Calculated properties

Task: estimate the r2SCAN+rVV10 result for Cs₂RbPbBr₅ (Immm).
Answer: energy separation between the two highest valence bands 1.08 eV

Q: What does r2SCAN+rVV10 give for C₅H₄N₄O (C2/c)?
A: The energy separation between the two highest valence bands is 0.00 eV.